First-principles data

Negative charge carriers (e⁻) in CsS2Tb (P63/mmc, No. 194) was studied in r2SCAN with spin–orbit coupling, where its S at carrier concentration 1e+18 cm⁻³ and T = 300 K equals -517 μV/K, its S at carrier concentration 1e+19 cm⁻³ and T = 300 K equals -321 μV/K, its S at carrier concentration 1e+20 cm⁻³ and T = 300 K equals -142 μV/K and its S at carrier concentration 1e+21 cm⁻³ and T = 300 K equals -33 μV/K.

Negative charge carriers (e⁻) in GeS2Sr2Te2 (P21/m, No. 11) was studied in HSE06 with spin–orbit coupling, where its (PF/τ)_max (300 K, abs(S) ≥ 100 μV/K) equals 5.0 ×10¹⁰ W/(m K² s), its (PF/τ)_max (600 K, abs(S) ≥ 100 μV/K) equals 14 ×10¹⁰ W/(m K² s) and its (PF/τ)_max (900 K, abs(S) ≥ 100 μV/K) equals 31 ×10¹⁰ W/(m K² s).